With r2SCAN + T-matrix and Boltzmann transport, we obtain for C at the Ga position in corundum-type gallium sesquioxide (orientational average, C in an off-center position, net defect charge +1, free-carrier scattering omitted) (remark: this method missed its lab check on dopants that give free carriers; the defect's scattering is probably a little low) a kL (300 K, defect conc. 1e17 cm⁻³) of 16.3 W m⁻¹ K⁻¹, a lattice component of the thermal conductivity at 300 K with 1 × 10¹⁸ defects per cm³ of 16.3 W m⁻¹ K⁻¹, a κL at 300 K with 1 × 10¹⁹ defects/cm³ of 15.9 W m⁻¹ K⁻¹, a lattice thermal conductivity at 300 K for a defect concentration of 1 × 10²⁰ cm⁻³ of 13.1 W m⁻¹ K⁻¹ and a phononic thermal conductivity at 300 K with 1 × 10²¹ defects per cubic centimetre of 6.96 W m⁻¹ K⁻¹.
Calculations on Ni on C's site in 4H-SiC [P63mc] (4H polytype, quasi-cubic (k) C site, charge +2, Ni relaxed off the site, like an interstitial beside a vacancy, no free-carrier scattering, 1e20 defects/cm³, averaged over directions) with r2SCAN + T-matrix and Boltzmann transport (remark: this method missed its lab check on dopants that give free carriers; the defect's scattering is probably a little low) yield a κ_lat at 300 K with boundary scattering (L = 20 nm) of 22.2 W m⁻¹ K⁻¹, a κ_lat at 300 K with boundary scattering (L = 100 nm) of 41.4 W m⁻¹ K⁻¹ and a κ_lat at 300 K with boundary scattering (L = 1000 nm) of 63.5 W m⁻¹ K⁻¹.